First-principles data

| formula | space group | theory | remark | energy of mixing from SnSiC2 and SnGeC2 in the R3m structure [meV/atom] |
|---|---|---|---|---|
| C6Ge2SiSn3 | Cm, monoclinic | SCAN | doubtful: it includes the strain energy of another functional's geometry | -3.642 |